{"compound": "AlN", "space_group": "P63mc", "system": "interstitial He at the inversion domain boundary of the type IDB* on (10-10), charge 0", "method": "DFT (r2SCAN)", "QTAIM charge of He at the energetically most favorable site in the fault [e]": -0.10, "shortest interatomic distance from He at its lowest-energy position in the fault [Å]": 2.051, "Q_Bader(He), far from the fault [e]": -0.11, "dNN(He) far from the fault [Å]": 1.994, "relaxation volume far from the fault [Å^3]": 3.2}
{"compound": "amorphous HfO2 with 6.7 OH per nm²", "system": "reaction O-[C4H12NSi]* + Hf(MeCp)2Me(OMe) → O-Hf(MeCp)2(OMe)* + [C4H12NSi]Me (Hf(MeCp)2Me(OMe) = methoxo(methyl)bis(methylcyclopentadienyl)hafnium) at a full inhibitor layer of bis(dimethylamino)dimethylsilane (bound by SiMe2(NMe2)2 + H* → SiC4H12N* + C2H7N; 1.7 per nm²), less one molecule per cell,, 1.19 nm² cell", "method": "rev-vdW-DF2//r2SCAN+rVV10", "remark": "not checked against measurements; an unconfirmed saddle; one patch of a glass that a learned potential made; other bonds change too", "ΔETS (vs. separated reactants) [eV]": 1.74, "ΔE‡ (from the adsorbed state) [eV]": 2.97}
{"compound": "bare Ru(0001) versus methylated amorphous SiO2 (a model of SiOCH), with 2.8 Si-CH3 and 1.4 OH per nm²", "system": "initial uptake of bis(ethylcyclopentadienyl)ruthenium after the inhibitor benzenethiol (100 Pa; a full layer wherever it stays), precursor at 10 Pa", "method": "transition-state theory on rev-vdW-DF2//r2SCAN+rVV10 (no better than guessing on published processes)", "remark": "this method missed its lab check on sticking probabilities; first steps on ideal surfaces, not a film's selectivity; one patch of a glass that a learned potential made; the limits are for a further step that takes 1 s or no time; the slab may have a lower form; this approach missed its lab check on selectivity; uptake on Ru(0001) is rough; uptake on SiOCH may be too high", "lower bound on log10(r_uptake on Ru(0001) / r_uptake on SiOCH) at 150 °C": -15.2, "lower bound on log10(r_uptake on Ru(0001) / r_uptake on SiOCH) at 250 °C": -11.0, "lower bound on log10(r_uptake on Ru(0001) / r_uptake on SiOCH) at 350 °C": -10.0, "upper limit of the common logarithm of the uptake rate on Ru(0001) divided by that on SiOCH, 150 °C": -4.5, "upper limit of the common logarithm of the uptake rate on Ru(0001) divided by that on SiOCH, 250 °C": -4.8, "upper limit of the common logarithm of the uptake rate on Ru(0001) divided by that on SiOCH, 350 °C": -4.7}
{"compound": "gas-phase dissociative electron attachment e⁻ + AsMe3 → AsMe2⁻ + CH3", "method": "CCSD(T)//ωB97X-D3(BJ)", "remark": "not checked against measurements", "thermodynamic energy threshold E_thr at 0 K [eV]": 2.04}
{"compound": "gaseous Nb(NEt2)", "system": "name: (diethylamido)niobium", "method": "ωB97X-D3(BJ)", "Hirshfeld charge of the niobium atom [e]": 0.14, "Hirshfeld partial charge on the diethylamino group [e]": -0.14, "Hirshfeld spin population on the Nb atom": 3.85, "Hirshfeld α − β electron population on the N(CH₂CH₃)₂ ligand": 0.15}
{"compound": "180° DW on (11-20) in wurtzite-type Al0.917Yb0.083N", "system": "armchair-type inversion domain boundary, one disorder realization with 240 sites", "method": "PBEsol on r2SCAN+rVV10 geometries", "remark": "not checked against measurements", "γDW [mJ/m²]": 250, "average domain wall migration barrier per unit area for a one-step advance of a flat wall [mJ/m²]": 252}
{"compound": "the gas-phase ion-pair formation e⁻ + Ni(O)H → NiO⁺ + H⁻ + e⁻", "method": "B2GP-PLYP-D3(BJ)//ωB97X-D3(BJ)", "remark": "not checked against measurements; a ground state's spin is unsure", "thermodynamic energy threshold E_thr at 0 K [eV]": 10.25}
{"compound": "Ir(cod)Cp adsorbed on Ir(111)", "system": "cod: 1,5-cyclooctadiene", "method": "r2SCAN+rVV10//rev-vdW-DF2", "remark": "the same calculation in rev-vdW-DF2 missed its lab check", "formation energy (against Ir(cod)Cp(g)) [eV]": -1.56, "formation energy with Ir(s), CH4(g) and H2(g) as reference states [eV]": 14.49}